1. Cd3Hg3S4Se2 (P3m1): hybrid DFT (HSE06) theoretical minimum direct band gap 0.583 eV, reciprocal of the direction-averaged inverse hole effective mass 0.231 m_e
2. K2NbAsO6 (Fm-3m): DSH theoretical minimum direct band gap 4.364 eV